Calculated properties

[DFT (PBEsol)] SrCl4 [No. 2] (remark: without LO-TO splitting): highest-frequency Γ mode without LO–TO splitting = 361 cm^-1
[r2SCAN+SOC] Ca2BiF (001) [No. 14], t_film = 6.9 Å: valence band maximum below the vacuum level = 3.27 eV
[DFT-LDA] CsCuSe (100) [No. 63], t_film = 10.9 Å: valence band maximum below the vacuum level = 2.49 eV
[r2SCAN meta-GGA] HfZr2V2N5 [No. 166], neutral hafnium vacancy (Vac_Hf), 40-site supercell, all Δμ = 0 relative to the elemental phases (remark: doubtful): E_form = 1.89 eV
[r2SCAN+SOC] Au5Ag6Ga (001) [No. 71], t_film = 6.0 Å (remark: doubtful): average DOS within approximately ±0.2 eV of the Fermi level = 0.374 states/eV per atom
[r2SCAN meta-GGA] FrPbF3 [No. 161]: lattice constant a = 6.912 Å, c-axis lattice parameter = 16.40 Å
[r2SCAN+rVV10] SrRuGe3 (10-10) [No. 194], t_film = 10.6 Å: surface formation energy = 1.27 J/m²
[r2SCAN meta-GGA] Fe5Al6 [No. 71]: average DOS within approximately ±0.4 eV of the Fermi level = 0.655 states/eV per atom, spin polarisation of the electronic states near the Fermi level = -37.37 %, maximum local spin moment = 2.166 Bohr magnetons
[DFT (PBEsol)] Zr2TiIn [No. 123], tantalum incorporated on the zirconium sublattice (TaZr), substitution level 1/16: average DOS within approximately ±0.4 eV of the Fermi level = 1.094 states/eV per atom
[HSE06 hybrid DFT] InGaB3Sb5 [Cm]: average DOS within approximately ±0.4 eV of the Fermi level = 0.041 states/eV per atom
[DFT (PBEsol)] NbAu2 [No. 191], manganese incorporated on the niobium sublattice (MnNb), substitution level 1/9 (remark: doubtful): ΔE_sub = 1.21 eV
[r2SCAN+rVV10] MgNi2AuN [P4/mmm]: average DOS within approximately ±0.4 eV of the Fermi level = 0.605 states/eV per atom
[MACE-MPA-0 (machine-learned potential)] MnFe6Ge6 (10-11) [No. 191], t_film = 7.5 Å: surface formation energy = 1.27 J/m²
[r2SCAN+rVV10] In2O3 [No. 12] (remark: doubtful: it includes the strain energy of another functional's geometry): ΔH_f = -1.85 eV/atom; vs experimental value: In2O3 (bixbyite, Ia-3): formation enthalpy = -926 kJ/mol
[MS-PBEl] Sc2InAlN4 (110) [No. 99], t_film = 11.1 Å: valence band maximum below the vacuum level = 3.76 eV
[DFT (PBEsol)] RbGaBiH [No. 156]: C33 = 25.11 GPa, C44 = 12.37 GPa, Poisson's ratio (Hill) = 0.254
[DFT-LDA] 6R-TaS2: average DOS within approximately ±0.4 eV of the Fermi level = 0.527 states/eV per atom
[HSE06 hybrid DFT] Zr5Sn3Si [No. 193], arsenic incorporated on the silicon sublattice (AsSi), substitution level 1/4: average DOS within approximately ±0.4 eV of the Fermi level = 0.433 states/eV per atom
[DFT (PBEsol)] ScHf4Rh5 [No. 123]: atomic volume = 16.8 Å³ per atom
[DFT (PBEsol)] CuBC4N4 [No. 215], chromium incorporated on the copper sublattice (CrCu), substitution level 1/4: net spin magnetic moment per cell = 5 Bohr magnetons, maximum local spin moment = 3.139 Bohr magnetons
[SCAN+rVV10] AgAlSe2 [P-4m2], neutral Se vacancy, 32-atom cell, from the pure elements (remark: doubtful: it includes the strain energy of another functional's geometry): E_form = 2.51 eV
[DFT (PBEsol)] Ta2Mn [No. 139]: average DOS within approximately ±0.4 eV of the Fermi level = 0.466 states/eV per atom
[DFT (PBEsol)] Li6S2Se [I4/mmm], (101) surface, 11.9 Å film: surface formation energy = 0.49 J/m²
[r2SCAN-L] Ti6MnIn2 [P-62m], Hg substituting for In, 1 in 6: average DOS within approximately ±0.4 eV of the Fermi level = 1.171 states/eV per atom